{"compound": "amorphous indium gallium zinc oxide with an atomic ratio of In:Ga:Zn = 2:1:1", "system": "Zn atom (bonded to 4 O; 2.37 Å from the defect) at an O vacancy holding two H (charge +2; as one H on metal and a hydroxyl; the missing O was bonded to 3 In and 1 Zn; nearest metals Zn at 1.8 Å, In at 2.1 Å, In at 2.4 Å, In at 2.4 Å and Ga at 3.8 Å)", "method": "LAK on r²SCAN geometries", "remark": "such values missed their lab check; a learned potential made the glass", "quadrupole coupling C_Q of ⁶⁷Zn [MHz]": -18.8}
{"compound": "amorphous indium gallium zinc oxide with an atomic ratio of In:Ga:Zn = 3:1:2", "system": "Zn atom (bonded to 4 O; 3.41 Å from the defect) at an O vacancy holding one H (charge -1; as H on metal; the missing O was bonded to 2 In and 1 Ga; nearest metals Ga at 1.8 Å, In at 2.2 Å, In at 2.4 Å, Ga at 3.4 Å and Zn at 3.5 Å)", "method": "r²SCAN", "remark": "such values missed their lab check; a learned potential made the glass; it may ionize in a larger cell; metals trap two of the electrons, and in HSE06 such forms are almost never as stable as charge +1", "quadrupole coupling C_Q of ⁶⁷Zn [MHz]": 14.4, "field-gradient asymmetry η": 0.79}